{"compound": "β-Si3N4", "space_group": "P63/m", "system": "interstitial O next to interstitial O, in its lowest form at each charge", "method": "r²SCAN", "remark": "not checked against measurements", "lowest principal value of the defect elastic dipole, q = -2, Fermi energy at the valence-band maximum (expansion positive) [eV]": 7.3, "intermediate principal value of the elastic dipole tensor (positive = expansive) for charge state -2, Fermi level at the VBM [eV]": 15.5, "most positive principal value of the elastic dipole tensor for charge state -2, Fermi level pinned at the VBM (positive for an expansive defect) [eV]": 34.2}
{"compound": "a-LiAl", "system": "melt-quenched, atoms at rest", "method": "r2SCAN + Kubo-Greenwood on PBEsol geometries", "remark": "this method missed its lab check on glasses; a learned potential made the glass", "ρ0 [micro-ohm cm]": 153}
{"compound": "P in place of one Ni atom 0.7 Å below the Ni-terminated δ-Ni2Si(100) surface", "system": "axes b < a < c", "method": "BEEF-vdW on rescaled rev-vdW-DF2 geometries", "remark": "the same calculation in rev-vdW-DF2 missed its lab check on pure metals; the clean slab may be magnetic", "substitution energy of P for Ni (P referenced to gas-phase PH3 minus 3/2 H2, Ni to ferromagnetic bulk Ni) [eV]": 0.12}
{"compound": "SiHMe3 adsorbed on hydroxylated monoclinic HfO2(-111), with 2.3 terminal OH, 2.3 bridging OH and 2.3 H2O per nm²", "system": "coverage 0.76 per nm², intact", "method": "r2SCAN+rVV10", "d_min(H_ads-Hf_surf) [Å]": 2.26, "largest Si-H bond length change, adsorbed minus free molecule [Å]": 0.018, "largest Si-C bond length change, adsorbed minus free molecule [Å]": -0.013}
{"compound": "Hf(OMe)4 adsorbed on amorphous SiO2 with 4.1 Si-CH3 per nm²", "system": "coverage 0.69 per nm², intact", "method": "r2SCAN+rVV10", "remark": "one small patch, and a learned potential made the glass", "energy cost of deforming the surface to its adsorbed geometry [eV]": 2.08, "deformation energy of the adsorbate [eV]": 1.23, "interaction energy of the strained adsorbate and surface in the distortion/interaction analysis [eV]": -4.34, "non-local dispersion part of the adsorption energy [eV]": -0.84}
{"compound": "surface decomposition of CH2NH2* to CHNH2* + H* on the Si termination of TaSi2(10-12)", "method": "harmonic transition-state theory on r2SCAN+rVV10//rev-vdW-DF2", "remark": "the same calculation in rev-vdW-DF2 missed its lab check on barriers; the surface itself rearranges", "log₁₀(k_−1/s⁻¹), reverse step, per site with θ = 1 for each reacting adsorbate, T = 300 °C": 5.0}
{"compound": "HCOOH* dissociation into HCO* and OH* on Ir(211)", "method": "rev-vdW-DF2", "remark": "not checked against measurements", "ΔE of reaction with adsorbates at infinite separation [eV]": -0.89}
{"compound": "diamond cubic Si", "system": "point defect Pt_Si, net spin 0 μB at charge 0 and 1 μB at charge -1", "method": "r²SCAN", "remark": "the spin is unsure; the carrier changes its orbital on the way; from an extrapolated curve; such barriers missed their lab check, and real ones can be far lower", "classical activation energy for electron capture at charge 0, from the CC diagram [eV]": 0.00}
{"compound": "AlN(0001) with 0.75 ML NH2 + 0.25 ML NH3 on the surface Al atoms", "system": "acetic acid adsorbed, 1.00 nm² cell", "method": "r2SCAN+rVV10", "remark": "the polar slab has an unscreened field", "shortest distance from the molecule's H to the surface's N [Å]": 1.60, "shortest distance from the molecule's O to the surface's H [Å]": 2.27, "maximum relative elongation of the molecule's O–H bonds on adsorption [%]": 8, "net Bader charge of the adsorbed molecule [e]": -0.10}
{"compound": "gaseous RuH2(CO)", "system": "name: carbonyldihydridoruthenium", "method": "ωB97M-V//ωB97X-D3(BJ)", "ground-state multiplicity": 1}
{"compound": "amorphous Ga-Zn-O with Ga:Zn = 2:1", "system": "O atom (of a hydroxyl; neighbours Ga at 1.86 Å (which has 4 O), Zn at 1.93 Å (4 O); H at 1.001 Å; 1.0 Å from the defect) at interstitial H (charge +1; as a hydroxyl; nearest metals Zn at 2.3 Å, Ga at 2.4 Å, Zn at 2.6 Å, Zn at 2.8 Å and Ga at 3.1 Å)", "method": "r²SCAN", "remark": "such values missed their lab check; a learned potential made the glass", "C_Q(¹⁷O) [MHz]": 5.94, "electric-field-gradient (EFG) asymmetry η": 0.57}
{"compound": "the gas-phase ion-pair formation e⁻ + AlMe3(OH2) → AlMe3⁻ + H2O⁺ + e⁻", "method": "CCSD(T)//ωB97X-D3(BJ)", "remark": "not checked against measurements", "minimum energy thermochemically required for the reaction at 0 K [eV]": 13.24}
{"compound": "antipolar orthorhombic (Pbca) Hf0.5Zr0.5O2 with Ce on 3.12% of the cation sites", "system": "stress-free, one quasi-random Zr16Hf15CeO64 cell", "method": "r2SCAN+rVV10", "minimum pseudocubic lattice parameter [Å]": 5.028, "intermediate pseudocubic lattice parameter [Å]": 5.079, "max(apc, bpc, cpc) [Å]": 5.249}
{"compound": "amorphous InGaZnO4 quenched at 270 K/ps", "system": "O atom (bonded to 3 In and 1 Ga at 1.89 to 2.38 Å), defect-free, quenched sample 6", "method": "LAK on r2SCAN geometries", "remark": "such values missed their lab check; a learned potential made the glass", "C_Q(¹⁷O) [MHz]": -2.37}
{"compound": "La,Y-codoped m-Hf0.5Zr0.5O2 (P21/c), 3.12% La and 3.12% Y per cation site, compensating V_O on 1.56% of O sites", "system": "stress-free, one quasi-random Hf15Zr15LaYO63 cell", "method": "HSE06 on r2SCAN+rVV10 geometries", "remark": "not checked against measurements", "energy relative to the polar orthorhombic Pca2_1 phase [meV per formula unit]": -47.6}
{"compound": "a regular Zn-O bond near the interface of amorphous Al2O3 on amorphous InGa3Zn2O8", "system": "1.6 Å into the amorphous InGa3Zn2O8 from interface 1, total charge 0, reaction: Zn-O + H2 → Zn-H + H-O", "method": "HSE", "remark": "one path at one site in one model; not checked against measurements", "relative energy of the initial state (zero: separated neutral site and H2 gas molecule) [eV]": 0.93, "apparent reaction barrier measured from the isolated neutral site and gaseous H2 [eV]": 1.40, "energy of the reaction-path end point relative to the neutral site and H2 at infinite separation [eV]": 1.10}